Calculated properties

MnCo2Zn4 (R-3m, #166) / MACE-MPA-0 (machine-learned potential) (remark: doubtful: the cells may differ in a second way, such as a distortion that only some of them made, so their differences needn't come from the stated change) / lowest optical-branch frequency at the BZ center (negative for an imaginary mode) 102.0 1/cm
Ga5P2As2Sb (Imm2, #44) / PET-OMAD-S (machine-learned potential) / lowest optical-branch frequency at the BZ center (negative for an imaginary mode) 54.25 1/cm / κl,avg (300 K) 15.89 W/(m·K) / mean κ_lat of the monoisotopic crystal at room temperature 16.16 W/(m·K)
trirutile MgBi2O6, +0.5% biaxial strain in the (001) plane / GGA-PBEsol / lowest optical-branch frequency at the BZ center (negative for an imaginary mode) 64.97 1/cm
CdMgSTe (Pmm2, #25) / GGA-PBEsol / lowest optical-branch frequency at the BZ center (negative for an imaginary mode) 50.11 1/cm
TaNbCN (Imm2, #44) / GGA-PBEsol / lowest optical-branch frequency at the BZ center (negative for an imaginary mode) 149.3 1/cm / electron-phonon coupling constant λ 0.751 / electron mean free path at room temperature 2.977 nm
SrCaAu2Ga2 (P-3m1, #164), +1.5% uniaxial strain along [1-100], other dimensions held / HSE06 / lowest optical-branch frequency at the BZ center (negative for an imaginary mode) 56.53 1/cm
Y3C2 (R-3m) / BEEF-vdW / lowest optical-branch frequency at the BZ center (negative for an imaginary mode) 61.91 1/cm
CaPdCu2 (R3m) / r²SCAN / lowest optical-branch frequency at the BZ center (negative for an imaginary mode) 83.66 1/cm
wurtzite InAs (P63mc) / GFN1-xTB (tight binding) / lowest optical-branch frequency at the BZ center (negative for an imaginary mode) 14.98 1/cm
Zr3CuAu2Ga3Sn3 (P-1, #2), -3% biaxial strain in the (010) plane / r²SCAN / lowest optical-branch frequency at the BZ center (negative for an imaginary mode) 38.86 1/cm
ZrTiMn4 (F-43m, #216) / GGA-PBEsol / lowest optical-branch frequency at the BZ center (negative for an imaginary mode) 157.4 1/cm
CaSnSeO6 (P312, #149) / r²SCAN / lowest optical-branch frequency at the BZ center (negative for an imaginary mode) 130.6 1/cm / average electronic part of the relative permittivity 3.440 / zero-frequency electronic refractive index (directional average) 1.855 / optical birefringence (extraordinary minus ordinary) -0.182
VW2 (I4/mmm) / HISS / lowest optical-branch frequency at the BZ center (negative for an imaginary mode) 161.7 1/cm
BaGaAlSe4 (P4/nbm, #125), +1.5% biaxial strain in the (001) plane, other dimensions held / HSE06 / lowest optical-branch frequency at the BZ center (negative for an imaginary mode) 36.55 1/cm
LaNi2Si (R-3m, #166) / r²SCAN / lowest optical-branch frequency at the BZ center (negative for an imaginary mode) 86.83 1/cm
AuBO2 (C2/c) / HSE06+D3 / lowest optical-branch frequency at the BZ center (negative for an imaginary mode) 89.45 1/cm
CoBiS (Pmn2_1, #31), +1.5% biaxial strain in the (010) plane / r²SCAN / lowest optical-branch frequency at the BZ center (negative for an imaginary mode) 83.16 1/cm
PbMnF6 (R-3, #148) / HSE06 / lowest optical-branch frequency at the BZ center (negative for an imaginary mode) 62.39 1/cm
Sr2PdPtBi2 (Pc, #7) / MACE-MPA-0 (machine-learned potential) / lowest optical-branch frequency at the BZ center (negative for an imaginary mode) 14.53 1/cm
B11 TiAu (P4/nmm) / GGA-PBEsol / lowest optical-branch frequency at the BZ center (negative for an imaginary mode) 105.1 1/cm
hexagonal diamond Sn (P63/mmc) / GGA-PBEsol (remark: metallic, and in good metals electrons carry most of the heat; the lattice part leaves out scattering by electrons, so may be too high) / lowest optical-branch frequency at the BZ center (negative for an imaginary mode) 26.33 1/cm / κl,avg (300 K) 14.74 W/(m·K) / in-plane (⊥ c) lattice thermal conductivity at room temperature 14.69 W/(m·K) / c-axis lattice thermal conductivity at room temperature 14.84 W/(m·K) / mean κ_lat of the monoisotopic crystal at room temperature 15.49 W/(m·K); vs experiment: Sn (I41/amd): thermal conductivity 62.3 W/(m K) (294 K, approximate value); Sn (β (white tin), I41/amd): thermal conductivity 0.759 W/(cm K) (single crystal, in the basal plane, 273.2 K), thermal conductivity 52.7 W/(m K) (single crystal, along c, 273.2 K)
In5AlP4As2 (P3m1) / PET-MAD-S 1.6 (machine-learned potential) / lowest optical-branch frequency at the BZ center (negative for an imaginary mode) 32.39 1/cm
ErWO4 (Cmmm) / PET-OMat-S (machine-learned potential) / lowest optical-branch frequency at the BZ center (negative for an imaginary mode) -37.22 1/cm
PdSe2 (P2_1/c, #14) / vdW-DF3-opt2 / lowest optical-branch frequency at the BZ center (negative for an imaginary mode) 63.88 1/cm
Ag2CuRu (P4mm) / HSE03 / lowest optical-branch frequency at the BZ center (negative for an imaginary mode) 70.58 1/cm
AuPd4 (I4/mmm, #139) / HSEsol / lowest optical-branch frequency at the BZ center (negative for an imaginary mode) 96.45 1/cm
FeCo2PdN (P4/mmm) / SevenNet-0 (machine-learned potential) / lowest optical-branch frequency at the BZ center (negative for an imaginary mode) 93.63 1/cm
Al5C3N (P6_3mc, #186), +1% biaxial strain in the (0001) plane / r²SCAN / lowest optical-branch frequency at the BZ center (negative for an imaginary mode) 84.40 1/cm / average electronic part of the relative permittivity 6.538 / zero-frequency electronic refractive index (directional average) 2.557
NiBiIn4 (P4/mmm, #123) / PET-OMat-S (machine-learned potential) / lowest optical-branch frequency at the BZ center (negative for an imaginary mode) 43.15 1/cm
MoSi2-type Cr2Al, +1.6% biaxial strain in the (110) plane, other dimensions held / r²SCAN / lowest optical-branch frequency at the BZ center (negative for an imaginary mode) 214.3 1/cm
InSn (P4/mmm), +2% uniaxial strain along [100] / r²SCAN (remark: doubtful: the k-mesh, or the interpolation on it, may be too coarse) / lowest optical-branch frequency at the BZ center (negative for an imaginary mode) -27.00 1/cm
Ti3Mn (Immm) / GGA-PBEsol / lowest optical-branch frequency at the BZ center (negative for an imaginary mode) 92.72 1/cm